First-principles data

hafnium zirconate (HfZrO4) (space group Pc), Mn replacing Hf, polar orthorhombic phase, Hf and Zr in alternate (001) planes, charge -1, spin 2, about C1 symmetry, nucleus: Mn with 6 O at 1.93 to 2.44 Å, part of the defect and with the most spin | r2SCAN on HSE06 geometries (remark: transition-metal guests' couplings missed their lab check; the orbital term is left out, and may be large) | ⁵⁵Mn isotropic hyperfine coupling constant: -85.2 MHz | A_aniso(⁵⁵Mn) (A∥ = A_iso + 2A_aniso): 28.5 MHz
hexagonal La2O3 (space group P-3m1), Mn on La's site, charge +2, spin 1, about C3v symmetry, nucleus: Mn with 4 O at 1.68 to 1.73 Å, part of the defect and with the most spin | r2SCAN on HSE06 geometries (remark: transition-metal guests' couplings missed their lab check; the orbital term is left out, and may be large) | ⁵⁵Mn isotropic hyperfine coupling constant: -89.4 MHz | A_aniso(⁵⁵Mn) (A∥ = A_iso + 2A_aniso): 43.4 MHz
3C-SiC (space group F-43m), Mn on Si's site, 3C polytype, charge -2, spin 5/2, about Td symmetry, nucleus: Mn with 4 C at 2.06 Å, part of the defect and with the most spin | PBEsol on HSE06 geometries (remark: transition-metal guests' couplings missed their lab check; the orbital term is left out, and may be large) | ⁵⁵Mn isotropic hyperfine coupling constant: -48.5 MHz | A_aniso(⁵⁵Mn) (A∥ = A_iso + 2A_aniso): 0.00 MHz
wurtzite gallium mononitride (space group P6_3mc), B replacing Ga complexed with Mn replacing Ga, charge +1, spin 3/2, about C1 symmetry, nucleus: Mn with 4 N at 1.87 to 1.94 Å, part of the defect and with the most spin | HSE (remark: transition-metal guests' couplings missed their lab check; the orbital term is left out, and may be large) | ⁵⁵Mn isotropic hyperfine coupling constant: -80.8 MHz | A_aniso(⁵⁵Mn) (A∥ = A_iso + 2A_aniso): -23.5 MHz